PtSn2TiSe8 (space group C2/m) | rSCAN (remark: doubtful: the gap is so narrow that the bands may be inverted) | mean electron effective mass 0.30 m_e
Sr6N2BiP (space group Fm-3m) | PBE | mean electron effective mass 0.26 m_e
GaFe3O6 (space group R3) | PBE (remark: doubtful) | mean electron effective mass 3.02 m_e
FeBi2ScO6 (space group R3) | PBEsol (remark: not the ground state; doubtful) | mean electron effective mass 3.37 m_e